Formula; Symmetry; Functional; Remark; Result
ordered Hf₀.₂₅Zr₀.₂₅Ti₀.₅O₂; Pm; GGA-PBEsol; -; mean atomic volume 18.5 A^3/atom
CsErS₄; P4/nbm; HSE06+D3(BJ)-ATM; not the ground state; net spin moment 0.50 μ_B/atom